Formula	System	Functional	Remark	Local s spin magnetization inside the PAW sphere [electrons]	p-electron spin moment of the atom within its PAW sphere [electrons]
amorphous InGaZnO4 quenched at 270 K/ps	O atom (neighbours Zn at 1.91 Å (which has 3 O), Zn at 1.93 Å (4 O), Zn at 2.07 Å (4 O), In at 2.24 Å (5 O); 2.7 Å from the defect) at an O vacancy (charge +1; the missing O was bonded to 2 In, 1 Ga and 1 Zn; nearest metals Ga at 1.9 Å, Zn at 2.0 Å, In at 2.2 Å, In at 2.3 Å and Ga at 3.7 Å)	LAK on r2SCAN geometries	a learned potential made the glass; it may ionize in a larger cell; this form is never the stable one in HSE06	0.007	0.026